Calculated properties

formula	theory	result
P6/mmm LaGa2(10-12) on I-42d AgAlSe2(101)	r²SCAN+rVV10	shortest interfacial contact distance 2.48 angstrom; interface dipole potential -1.68 eV
Si (111) [Fd-3m] covered by HfSe2 (0001) [P-3m1], fit 2	r²SCAN+rVV10	shortest interfacial contact distance 2.45 angstrom
NdRhO3 (100) [Pnma] covered by TaB2 (10-11) [P6/mmm]	r²SCAN+rVV10	shortest interfacial contact distance 1.42 angstrom; interface dipole potential 0.145 eV
ZnP2 (001) [P4_32_12] covered by RhSi (100) [P2_13]	r²SCAN+rVV10	shortest interfacial contact distance 2.33 angstrom; interface dipole potential 0.410 eV
GeSb2Te4 (0001) [R-3m] covered by Zr5Te6 (11-20) [P-3m1]	r²SCAN+rVV10	shortest interfacial contact distance 2.86 angstrom; interface dipole potential -0.353 eV
Cu2GeSe3 (010) [Cc] covered by CoSi2 (110) [Fm-3m]	r²SCAN+rVV10	shortest interfacial contact distance 2.32 angstrom; interface dipole potential 0.119 eV
SiO2 (100) [I-42d] covered by Bi4Si3O12 (110) [I-43d]	r²SCAN+rVV10	shortest interfacial contact distance 1.61 angstrom
I4/mcm W5Si3(110) on P-4m2 InGaAs2(100) [zincblende (110)]	r²SCAN+rVV10	shortest interfacial contact distance 2.44 angstrom; interface dipole potential 0.322 eV
InGaN2 (010) [Pmc2_1] [wurtzite (10-10)] covered by Pd (100) [Fm-3m], fit 2	r²SCAN+rVV10	shortest interfacial contact distance 2.05 angstrom; interface dipole potential 0.417 eV
CdO (100) [Fm-3m] covered by HfGe2 (010) [Cmcm]	r²SCAN+rVV10	shortest interfacial contact distance 1.94 angstrom; interface dipole potential 0.139 eV
Cu2CdSiTe4 (110) [I-42m] covered by ZrSiSe (001) [P4/nmm]	r²SCAN+rVV10	shortest interfacial contact distance 2.35 angstrom; interface dipole potential -0.0434 eV
HfS2 (0001) [P-3m1] covered by Ag (111) [Fm-3m]	r²SCAN+rVV10	shortest interfacial contact distance 2.70 angstrom; interface dipole potential -0.483 eV